Computed values

* SiC (R-3m), uniaxial strain ε = -0.8% along [11-20]: MEAM (force field) strain energy 0.762 meV per atom, σ_uniaxial (tensile > 0) -3.124 GPa